At the harmonic phonons (r²SCAN+U, with PBEsol+U's Born charges) level, Li2CuCoO4 (P2/m) shows a lowest q = 0 optical phonon wavenumber at the r2SCAN+U level (negative for an unstable mode) of 221 1/cm, a r2SCAN+U maximum zone-center phonon frequency without the nonanalytic correction of 587 1/cm, a minimum phonon frequency over cell-doubling q-points calculated with r2SCAN+U (negative values indicate imaginary modes) of 84 1/cm, a wavenumber of the largest imaginary mode at the r²SCAN+U level (written as negative, 0 if absent) of 0 1/cm, a highest r2SCAN+U phonon frequency of 636 1/cm and a mean phonon wavenumber at the r²SCAN+U level of 396 1/cm. According to harmonic phonons (r²SCAN+U, with PBEsol+U's Born charges), Li3MoF6 (P21/c) has a lowest q = 0 optical phonon wavenumber at the r2SCAN+U level (negative for an unstable mode) of 16 1/cm, a r2SCAN+U maximum zone-center phonon frequency without the nonanalytic correction of 550 1/cm, a minimum phonon frequency over cell-doubling q-points calculated with r2SCAN+U (negative values indicate imaginary modes) of -4 1/cm and a highest r2SCAN+U phonon frequency of 623 1/cm. According to harmonic phonons (r²SCAN+U, with PBE+U's Born charges), Ba2CoMoO6 (Fm-3m) has a lowest q = 0 optical phonon wavenumber at the r2SCAN+U level (negative for an unstable mode) of 120 1/cm, a r2SCAN+U maximum zone-center phonon frequency without the nonanalytic correction of 773 1/cm, a minimum phonon frequency over cell-doubling q-points calculated with r2SCAN+U (negative values indicate imaginary modes) of 81 1/cm, a wavenumber of the largest imaginary mode at the r²SCAN+U level (written as negative, 0 if absent) of 0 1/cm, a highest r2SCAN+U phonon frequency of 773 1/cm and a mean phonon wavenumber at the r²SCAN+U level of 304 1/cm.